{"compound": "I4/mmm Pa(110) on F-43m CdSe(111)A", "method": "r2SCAN+rVV10 with HSE06 band edges", "remark": "this method failed a lab check: a barrier's change between two metals on one substrate", "electron Schottky barrier [eV]": 0.07, "hole Schottky barrier [eV]": 1.32}
{"compound": "C2/c Pd5B2(100) on P42/nmc HfO2(100)", "method": "r2SCAN+rVV10 with HSE06 band edges", "remark": "this method failed a lab check: a barrier's change between two metals on one substrate", "electron Schottky barrier [eV]": 2.90, "hole Schottky barrier [eV]": 3.41}
{"compound": "LaMg3(100)/YScO3(100) interface", "method": "r2SCAN+rVV10 with HSE06 band edges", "remark": "this method failed a lab check: a barrier's change between two metals on one substrate", "electron Schottky barrier [eV]": 1.63, "hole Schottky barrier [eV]": 4.67}
{"compound": "NbB/Ga2AsSb(110) contact", "method": "r2SCAN with HSE06 band edges", "remark": "this method failed its lab check", "electron Schottky barrier [eV]": 0.06, "hole Schottky barrier [eV]": 0.36}
{"compound": "Pt(001) on LaAlO3(11−20) (rhombohedral perovskite structure)", "method": "r2SCAN+rVV10 with HSE06 band edges", "electron Schottky barrier [eV]": 2.27}
{"compound": "TiAl3(101)/V2O5(001) interface", "method": "r2SCAN+rVV10 with HSE06 band edges", "remark": "this method failed a lab check: a barrier's change between two metals on one substrate", "electron Schottky barrier [eV]": 0.27, "hole Schottky barrier [eV]": 2.56}
{"compound": "Hf2Ga/Ge(001) contact", "method": "r2SCAN with HSE06 band edges", "remark": "this method failed its lab check", "electron Schottky barrier [eV]": 0.44, "hole Schottky barrier [eV]": 0.22}
{"compound": "Pnma PtGe(001) on F-43m SiC(110)", "method": "r2SCAN+rVV10 with HSE06 band edges", "remark": "this method failed a lab check: a barrier's change between two metals on one substrate", "electron Schottky barrier [eV]": 0.88, "hole Schottky barrier [eV]": 1.35}
{"compound": "I4/mmm MoSi2(001) on C2/m In2Ge2O7(010)", "method": "r2SCAN+rVV10 with HSE06 band edges", "remark": "this method failed a lab check: a barrier's change between two metals on one substrate", "electron Schottky barrier [eV]": 0.00, "hole Schottky barrier [eV]": 3.87}
{"compound": "P-3m1 Sb2Te(0001) on I-42d CaGeN2(110)", "method": "r2SCAN+rVV10 with HSE06 band edges", "remark": "this method failed a lab check: a barrier's change between two metals on one substrate", "electron Schottky barrier [eV]": 2.17, "hole Schottky barrier [eV]": 1.84}
{"compound": "TiSi/Si(001) contact, with Pt segregated at the interface", "method": "r2SCAN with HSE06 band edges", "remark": "this method failed its lab check", "electron Schottky barrier [eV]": 0.59, "hole Schottky barrier [eV]": 0.53}
{"compound": "hexagonal C(0001)/AlPO4(0001) interface", "method": "r2SCAN+rVV10 with HSE06 band edges", "remark": "this method failed a lab check: a barrier's change between two metals on one substrate", "electron Schottky barrier [eV]": 1.19, "hole Schottky barrier [eV]": 6.65}
{"compound": "Ag(111) on C(110) (diamond structure)", "method": "r2SCAN+rVV10 with HSE06 band edges", "electron Schottky barrier [eV]": 3.93}
{"compound": "P42/n Hf3Ge(100) on R-3 La4Ti3O12(10-14)", "method": "r2SCAN+rVV10 with HSE06 band edges", "remark": "this method failed a lab check: a barrier's change between two metals on one substrate", "electron Schottky barrier [eV]": 0.53, "hole Schottky barrier [eV]": 3.97}
{"compound": "TiSi2/Si(111) contact, with Te segregated at the interface", "method": "r2SCAN with HSE06 band edges", "remark": "this method failed its lab check", "electron Schottky barrier [eV]": 0.38, "hole Schottky barrier [eV]": 0.74}
{"compound": "IrSn/4H-SiC(000-1) contact", "method": "r2SCAN with HSE06 band edges", "remark": "this method failed its lab check", "electron Schottky barrier [eV]": 1.46, "hole Schottky barrier [eV]": 1.68}
{"compound": "PdGe/6H-SiC(0001) contact", "method": "r2SCAN with HSE06 band edges", "remark": "this method failed its lab check", "electron Schottky barrier [eV]": 1.30, "hole Schottky barrier [eV]": 1.61}
{"compound": "α-FeSi2/Ga2AsP(001) contact", "method": "r2SCAN with HSE06 band edges", "remark": "this method failed a lab check: a barrier's change between two contacts on one III–V crystal; this method failed a lab check: a barrier's change between two nitrides or other such compounds on Si or Ge", "electron Schottky barrier [eV]": 0.97, "hole Schottky barrier [eV]": 0.84}
{"compound": "NbSi2/SiGe(001) contact", "method": "r2SCAN with HSE06 band edges", "electron Schottky barrier [eV]": 0.70, "hole Schottky barrier [eV]": 0.34}
{"compound": "Y2In/ZnSe(001) contact", "method": "r2SCAN with HSE06 band edges", "remark": "this method failed its lab check", "electron Schottky barrier [eV]": 0.42, "hole Schottky barrier [eV]": 1.87}
{"compound": "NbB2(10-11)/InN(10-10) interface", "method": "r2SCAN+rVV10 with HSE06 band edges", "remark": "this method failed a lab check: a barrier's change between two metals on one substrate", "electron Schottky barrier [eV]": -0.75, "hole Schottky barrier [eV]": 1.44}
{"compound": "ZrNi2Si2/c-BN(001) contact", "method": "r2SCAN with HSE06 band edges", "remark": "this method failed its lab check", "electron Schottky barrier [eV]": 2.81, "hole Schottky barrier [eV]": 2.98}
{"compound": "Fd-3m YPt2(100) on P4/nmm WO3(001)", "method": "r2SCAN+rVV10 with HSE06 band edges", "remark": "this method failed a lab check: a barrier's change between two metals on one substrate", "electron Schottky barrier [eV]": -0.72, "hole Schottky barrier [eV]": 2.38}
{"compound": "Pd2As/Ge(110) contact", "method": "r2SCAN with HSE06 band edges", "remark": "this method failed its lab check", "electron Schottky barrier [eV]": 0.62, "hole Schottky barrier [eV]": 0.04}
{"compound": "Ni2Si/Si(111) contact, with In segregated at the interface", "method": "r2SCAN with HSE06 band edges", "remark": "this method failed its lab check", "electron Schottky barrier [eV]": 0.32, "hole Schottky barrier [eV]": 0.80}
{"compound": "amorphous B0.8P0.2O1.7 on monolayer WS2", "method": "r2SCAN with hybrid band edges", "remark": "a learned potential made the glass; this method failed its lab check", "conduction band offset (B0.8P0.2O1.7 relative to WS2) [eV]": 3.756, "valence band offset (hole barrier) [eV]": 4.152}
{"compound": "ScNiSi on 3C-SiC(001)", "method": "r2SCAN with HSE06 band edges", "remark": "this method failed its lab check", "electron Schottky barrier [eV]": 0.37, "hole Schottky barrier [eV]": 1.85}
{"compound": "Hf2Si/3C-SiC(001) contact", "method": "r2SCAN with HSE06 band edges", "remark": "this method failed its lab check", "electron Schottky barrier [eV]": 0.59, "hole Schottky barrier [eV]": 1.63}
{"compound": "LaC2 on Ge(001)", "method": "r2SCAN with HSE06 band edges", "remark": "this method failed its lab check", "electron Schottky barrier [eV]": 0.37, "hole Schottky barrier [eV]": 0.28}
{"compound": "Co/Cd2SeTe(001) contact", "method": "r2SCAN with HSE06 band edges", "remark": "this method failed a lab check: a barrier's change between two contacts on one III–V crystal; this method failed a lab check: a barrier's change between two nitrides or other such compounds on Si or Ge", "electron Schottky barrier [eV]": 0.33, "hole Schottky barrier [eV]": 0.77}
{"compound": "Eu/AlSb(001) contact", "method": "r2SCAN with HSE06 band edges", "remark": "this method failed a lab check: a barrier's change between two contacts on one III–V crystal; this method failed a lab check: a barrier's change between two nitrides or other such compounds on Si or Ge", "electron Schottky barrier [eV]": 0.59, "hole Schottky barrier [eV]": 0.98}
{"compound": "a-Ti0.6Zn0.4O1.6 gate dielectric on SiGe", "method": "r2SCAN with hybrid band edges", "remark": "a learned potential made the glass; this method failed its lab check", "conduction band offset (Ti0.6Zn0.4O1.6 relative to SiGe) [eV]": 0.916, "valence band offset (hole barrier) [eV]": 3.134}